{"compound": "TaNb2AsBi2", "space_group": "Imm2", "method": "PET-OMAD-S (machine-learned potential)", "shear modulus (Hill average) [GPa]": 54.31, "Young's modulus (Hill average) [GPa]": 143.0, "Poisson's ratio (Hill average)": 0.317, "longitudinal speed of sound in a polycrystal [km/s]": 4.199, "transverse speed of sound in a polycrystal [km/s]": 2.175, "elastic Debye temperature [K]": 263.9}
{"compound": "Ga3AlP2As2", "space_group": "Pmm2", "system": "at 0.5 GPa", "method": "DFT (r2SCAN)", "remark": "without LO-TO splitting", "highest zone-center phonon frequency [cm-1]": 431}
{"compound": "B19 TiPt", "space_group": "Pmma", "system": "+1.5% uniaxial strain along [001]", "method": "DFT (r2SCAN)", "longest distance from Ti to its first shell of neighbours [Å]": 3.010, "mean transverse strain [%]": -0.390}
{"compound": "Pb6CdSe7", "space_group": "I4/mmm", "method": "PBE0+SOC", "volume [Å³/atom]": 28.6}
{"compound": "bismuth selenochloride", "space_group": "P63mc", "method": "HSE06+D3", "density [g/cm³]": 5.877, "mean distance to the nearest neighbour [Å]": 2.856, "lattice constant a [Å]": 4.098, "lattice constant c [Å]": 12.56, "mean distance from the Cl site to its 3 nearest neighbours [Å]": 2.924}
{"compound": "Lu4Ti2MgZnN2", "space_group": "I4/mmm", "system": "at the lattice parameters of Sc4Ti2MgZnN2", "method": "hybrid DFT (HSE06)", "density of states within about 0.2 eV of the Fermi level [states/eV per atom]": 0.359}
{"compound": "Cu8Ge", "space_group": "I4/mmm", "method": "SevenNet-0 (machine-learned potential)", "shear modulus (Hill average) [GPa]": 27.68, "Young's modulus (Hill average) [GPa]": 77.62, "elastic constant C11 [GPa]": 180.9, "elastic constant C12 [GPa]": 99.83, "elastic constant C13 [GPa]": 118.8, "elastic constant C33 [GPa]": 156.6}
{"compound": "Co2AlGe", "space_group": "P4/mmm", "method": "DFT (r2SCAN)", "density of states within about 0.2 eV of the Fermi level [states/eV per atom]": 0.257, "mean Fermi velocity [10⁵ m/s]": 6.997, "spin polarisation near the Fermi level [%]": 39.97, "largest spin moment on one atom [μB]": 0.785}
{"compound": "rock-salt magnesium selenide", "system": "(001)-plane biaxial strain: -3%", "method": "SCAN0", "calculated smallest direct gap [eV]": 4.914, "experiment": "unstrained MgSe (zinc blende, F-43m): band gap = 4.05 eV (300 K)"}
{"compound": "AlSc4Zr", "space_group": "P4/mmm", "method": "rMS-RPBEl", "density of states within about 0.2 eV of the Fermi level [states/eV per atom]": 1.167}
{"compound": "TiSi3O8", "space_group": "Pmmm", "method": "DFT (r2SCAN)", "density [g/cm³]": 4.245, "mean distance to the nearest neighbour [Å]": 1.784, "lattice constant a [Å]": 2.724, "lattice constant b [Å]": 6.098, "lattice constant c [Å]": 6.125, "mean distance from the Ti site to its 6 nearest neighbours [Å]": 1.902}
{"compound": "RbGeH2", "space_group": "C2", "method": "DFT (r2SCAN)", "static dielectric constant": 5.4}
{"compound": "Ge2Sn3", "space_group": "R3m", "system": "(0001)-plane biaxial strain: +3%", "method": "DFT-LDA", "calculated band gap [eV]": 0.00}
{"compound": "La2LuAlS6", "space_group": "R3", "method": "hybrid DFT (HSE06)", "formation energy [eV/atom]": -1.99}
{"compound": "B4P2AsSb", "space_group": "Amm2", "method": "DFT (PBEsol)", "bulk modulus [GPa]": 142}
{"compound": "HfPdCuGe2", "space_group": "I-4m2", "method": "DFT (PBEsol)", "lowest optical phonon at the zone centre (negative if imaginary) [cm⁻¹]": 88.48}